Simulation summary

AM05 predicts that Nb3VB4 (Cm) has a DOS near E$_F$ (about ±0.4 eV) of 0.288 states/eV per atom.

PBEsol predicts that a (100) slab of ordered PbSe$_{0.5}$Te$_{0.5}$ (#141) (thickness t = 9.4 Å) has a surface energy of 0.23 J/m².

PBEsol gives the (001) surface of Sr3In2P4 (Pnnm) (4.3 Å film) an IP of 3.79 eV.

PBEsol gives a neutral Se-on-Sn antisite (site 2 of 3) in Sn3Ge5Se3Te5 (Pm) (32-atom cell) a theoretical electronic gap between occupied and empty levels of 0.000 eV.